AgCuCoSn (Pmmm), +1.5% shear strain between [010] and [100] by PET-OMAD-S (machine-learned potential) → elastic strain energy 0.849 meV/atom, shearing stress 1.250 GPa
cubic perovskite SrTaO3 by GGA-PBEsol → atomic volume 13.0 A^3/atom